DFT results

Task: estimate the GGA-PBE result for TaNb3Sb4 (Pmm2).
Answer: lattice constant a 3.731 Å, lattice constant b 3.753 Å and lattice constant c 12.26 Å

Task: estimate the LDA result for a two-dimensional crystal of 1T-TiSe2 (2 layers).
Answer: work function 5.48 eV

Task: estimate the GGA-PBE result for Bi_Te in zinc-blende CdTe (1 in 16) (remark: doubtful).
Answer: net spin moment of the cell 0.236 μB and largest spin moment on one atom 0.098 μB

Task: estimate the MACE-MPA-0 (machine-learned potential) result for In_i^{×} in In2ScGaO6 (R3) (40-atom cell, from the pure elements).
Answer: defect formation energy 4.35 eV

Q: What does MACE-MPA-0 (machine-learned potential) give for the (010) surface of LiNb2O5 (Pmmn) (18.2 Å film)?
A: The surface energy is 0.63 J/m2.

Task: estimate the GGA-PBEsol result for V_O^{×} (site 6 of 6) in K3NdP2O8 (P2_1/m) (28-atom cell).
Answer: net spin moment of the cell 6 μB and largest spin moment on one atom 2.844 μB

Q: What does PW91 give for P_C in Nb2W3C2N3 (P-6m2) (1 in 8)?
A: The density of states within about 0.4 eV of the Fermi level is 0.290 states/eV per atom.

Task: estimate the HSE06@PBE result for a two-dimensional crystal of MgZnCl4 (C2/m) (2 layers).
Answer: calculated band gap 5.97 eV

Q: What does PBE+D3(BJ) give for Hf_i^{×} in HfSn2S5Se (P3m1) (36-atom cell, from the pure elements) (remark: doubtful)?
A: The defect formation energy is -2.11 eV.

Q: What does r²SCAN give for Ge_Ca^{×} (site 2 of 2) in Ca2GeO4 (P2_1/c) (28-atom cell, from the pure elements)?
A: The defect formation energy is 5.40 eV.

Q: What does GGA-PBE give for Ag4WO4 (I4/mmm) (remark: doubtful: it includes the strain energy of another functional's geometry)?
A: The energy of formation is -0.70 eV/atom.

Q: What does PBE+D3(BJ) give for a (110)-oriented film of TlAs (about 9 Å thick, with P for the outermost As)?
A: The ionization energy is 4.92 eV.